DFT results

Within r²SCAN+rVV10, orthorhombic CTe2 (Pbcn, no. 60) (remark: doubtful) is found to have an electron band mass of 0.66 m_0.
monoclinic BeZn3S3Se (Cm, no. 8) was studied in N12, where its electron band mass equals 0.23 m_0.
Within PBEsol+D3, rhombohedral Zn2SSe (R3m, no. 160) is found to have an electron band mass of 0.13 m_0.
Within r²SCAN, tetragonal Sr2Y2O5 (P4/mmm, no. 123) (with the lattice vectors of Sr2Sc2O5) is found to have an electron band mass of 0.41 m_0.
monoclinic Sr5N2Se2 (C2/m, no. 12) (-3% equibiaxial strain in (001)) was studied in GGA-PBEsol, where its electron band mass equals 0.24 m_0.
Within r²SCAN, brannerite-type ZnV2O6 (C2/m, no. 12) (+3% equibiaxial strain in (010)) (remark: doubtful) is found to have an electron band mass of 1.75 m_0.
rhombohedral W4TeS7 (R3m, no. 160) was studied in GFN1-xTB (tight binding) (remark: doubtful: it relaxed to a cell whose proportions differ from the given one's by over 8%), where its electron band mass equals 0.89 m_0.
Within HSE06+D3, rhombohedral SiCl3 (R-3, no. 148) (-0.8% equibiaxial strain in (0001)) is found to have an electron band mass of 1.60 m_0.
orthorhombic Al5GaP5As (Pmm2, no. 25) ([001]–[010] shear strain: +6.75%) was studied in GGA-PBEsol, where its electron band mass equals 0.32 m_0.
Within GGA-PBEsol, orthorhombic CdHgZn2S4 (Aem2, no. 39) is found to have an electron band mass of 0.11 m_0.
hexagonal YAlCO (P63mc, no. 186) was studied in OFR2, where its electron band mass equals 0.49 m_0.
orthorhombic C16H8S3 (P212121, no. 19) was studied in r²SCAN+rVV10, where its electron band mass equals 3.58 m_0.
Within GLLB-SC, monoclinic HfS3 (P21/m, no. 11) (uniaxial strain ε = -3% along [100]) is found to have an electron band mass of 0.64 m_0.
When unstrained CdTe (F-43m) is measured, the electron mass is 0.098 m_e. Within r²SCAN, wurtzite CdTe (+0.8% equibiaxial strain in (10-10)) is found to have an electron band mass of 0.09 m_0.
triclinic C14H16N2S6 (P-1, no. 2) (pressure: 4 GPa) was studied in HSE06+D3(BJ), where its electron band mass equals 1.31 m_0.
Within r²SCAN, rhombohedral Pb4SrTe5 (R-3m, no. 166) (-0.8% equibiaxial strain in (0001)) is found to have an electron band mass of 0.20 m_0.